Calculated properties

Formula & Case & Theory & Remark & Initial-state part of the Br 3d5/2 shift (relative to Br bonded to Sb in gaseous SbBr3) [eV] \\
\hline
α-cristobalite SiO2(101) surface with 4.9 single silanol groups per nm² & Br atom (in Br2Sb; bonded to Sb; one of 2 alike) of the adsorbed product of the step O-H* + SbBr3 → O-SbBr2* + HBr, adsorption density 0.61 nm⁻² & r2SCAN ΔSCF on r2SCAN+rVV10 geometries & not checked against measurements; the product may have lower forms & -0.40 \\